Simulation summary

RhCr3S6 [R-3, #148] by r²SCAN => average electron effective mass 0.39 mₑ
PuMnSrO6 [P-31c, #163] by r²SCAN => average electron effective mass 23.00 mₑ
PaCaO2N [I4/mcm, #140] by r²SCAN => average electron effective mass 3.40 mₑ
CeLi2K2O4 [C2/m, #12] by r²SCAN => average electron effective mass 28.00 mₑ
KCaInCl4 [I4mm] by r²SCAN+rVV10 => average electron effective mass 0.96 mₑ
Pu3PdCs2O12 [C2/m, #12] by r²SCAN => average electron effective mass 2.80 mₑ
Pb6B10O21 [P-1, #2] by r²SCAN => average electron effective mass 1.50 mₑ
ordered Cd0.2Zn0.8Te0.8Se0.2 [Imm2, #44] by r²SCAN+rVV10 => average electron effective mass 0.12 mₑ
CrFe4Li3O8 [C2/m, #12] by r²SCAN+U => average electron effective mass 2.40 mₑ
Cr2NiGeO6 [R3, #146] by r²SCAN+U => average electron effective mass 2.40 mₑ
Cr2ScAgO8 [I-4m2, #119] by r²SCAN => average electron effective mass 1.50 mₑ
GaSnI2Cl [Cmcm] by r²SCAN+rVV10 => average electron effective mass 0.46 mₑ
Hf3Rb4S14 [C2/c, #15] by r²SCAN+rVV10 => average electron effective mass 1.60 mₑ
TiFe2Cl8 [C2/m, #12] by r²SCAN+U+rVV10 => average electron effective mass 8.80 mₑ
MoNa2Br6 [R-3, #148] by r²SCAN+U+rVV10 => average electron effective mass 1.60 mₑ
MnZn4Te5 [Cm, #8] by r²SCAN+rVV10 => average electron effective mass 1.40 mₑ
AuCs3HF [P21/m, #11] by r²SCAN+rVV10 => average electron effective mass 0.61 mₑ
RhAgTlF6 [P312, #149] by r²SCAN => average electron effective mass 11.00 mₑ
Rb2ZnP2Se6 [P-1] by r²SCAN+rVV10 => average electron effective mass 0.90 mₑ
Mg30FeSnO32 [P4/mmm] by r²SCAN+U => average electron effective mass 3.10 mₑ
Rb3Ac2UTe6 [C2/m] by r²SCAN+rVV10 => average electron effective mass 0.49 mₑ
Ge5Te4Se [I4/mmm] by HSE06 + spin-orbit coupling => average electron effective mass 0.14 mₑ
Rb3Sm2HoTe6 [C2/m] by r²SCAN+rVV10 => average electron effective mass 0.49 mₑ
BiAgFr2F6 [Fm-3m, #225] by r²SCAN => average electron effective mass 0.80 mₑ
Y2Br2F [C2/m] by r²SCAN+rVV10 => average electron effective mass 1.70 mₑ
C11H10BrNO2 [P21, #4] by r²SCAN+rVV10 => average electron effective mass 5.20 mₑ
GaBiO2S [P4mm, #99] by r²SCAN => average electron effective mass 0.32 mₑ
VLaS3 [Pnma, #62] by r²SCAN => average electron effective mass 2.00 mₑ
AgTiO5P [C2/c, #15] by r²SCAN => average electron effective mass 2.10 mₑ
C18H16N2O [P-1, #2] by r²SCAN+rVV10 => average electron effective mass 2.80 mₑ
Mg2CaAsN [P4/mmm, #123] by r²SCAN => average electron effective mass 0.09 mₑ
VHfAt6 [P-31m, #162] by r²SCAN+rVV10 => average electron effective mass 1.70 mₑ